First-principles data

- RuVF6 (space group P-1): r2SCAN+U formation energy -2.52 eV per atom
- GdBi3O6 (space group Pnna): r2SCAN+rVV10 density 8.75 g/cm³, energy above competing phases 16 meV/atom, cohesive energy 4.86 eV/atom